Computed values

Formula & System & Theory & Average sulfur–host bond length in the first atomic layer of the surface [Å] & Average S–host bond length in the fourth layer [Å] & Mean distance from sulfur in the sixth atomic layer to its bonded host neighbours [Å] & Mean length of the S atom's bonds to the host (in the eighth atomic layer) [Å] \\
\hline
clean GaAs(001)-c(4×4)β & neutral S atom on As's site, 1.28 nm² cell & r²SCAN+rVV10 & 2.33 & 2.45 & 2.47 & 2.46 \\